DFT results

With RPBE on r2SCAN geometries, we obtain for one impact of a neutral 50 eV Ar atom on Si(111), with one H on each top Si atom, after 5.2 exchanges per nm² of H for Cl (incident along the normal, aimed at a point 0.1 Å from the highest Si atom, on a line that passes 0.10 Å from H 1.5 Å above the top and 0.10 Å from Si at the top, slab at 0 K) (remark: not checked against measurements; one trajectory, not a mean) a net energy change of the relaxed slab plus any departed species at rest, relative to the pristine slab and the free projectile of 9.03 eV. Calculations on one impact of a neutral 5 eV O atom on bare (0001) surface of β-Si3N4 in a reconstructed form (perpendicular impact, aimed 1.78 Å laterally from a N atom lying 0.8 Å beneath the top and 0.46 Å from a Si atom 1.9 Å beneath the top, 0 K slab) with r2SCAN+rVV10 on r2SCAN geometries (remark: not checked against measurements; one trajectory, not a mean) yield a ΔE_lasting = E(relaxed slab with O) + E(whatever left it, at rest) − E(untouched slab) − E(free O) of -3.20 eV. With PBEsol on r2SCAN geometries, we obtain for one impact of a neutral 50 eV Ar atom on hydroxylated monoclinic HfO2(-111), with 2.3 terminal OH, 2.3 bridging OH and 2.3 H2O per nm² (normal incidence aimed 1.16 Å from H and 1.18 Å from O, these being 0.2 Å above and 0.3 Å below the top respectively, slab at 0 K) (remark: not checked against measurements; a longer run might end differently; one trajectory, not a mean) a net energy change of the relaxed slab plus any departed species at rest, relative to the pristine slab and the free projectile of 1.00 eV. With PBEsol on r2SCAN geometries, we obtain for one impact of a neutral 5 eV O atom on reconstructed variant of F-bearing amorphous SiO2 (at normal incidence onto a 0 K slab, aimed 0.1 Å from the highest Si, flight line 0.89 Å from F (height 0.8 Å above the top) and 0.10 Å from Si (depth 0.4 Å below the top)) (remark: not checked against measurements; one trajectory, not a mean; a learned potential made the glass) a ΔE_lasting = E(relaxed slab with O) + E(whatever left it, at rest) − E(untouched slab) − E(free O) of -1.75 eV. Calculations on one impact of a neutral 25 eV Ar atom on WSe2 in the monolayer limit (normal incidence, aimed 0.1 Å from the highest atom (Se), path passing 0.10 Å from Se at the top and 1.81 Å from W 1.7 Å below the top, slab at 0 K) with RPBE on r2SCAN geometries (remark: not checked against measurements; one trajectory, not a mean) yield a net energy change of the relaxed slab plus any departed species at rest, relative to the pristine slab and the free projectile of 4.52 eV.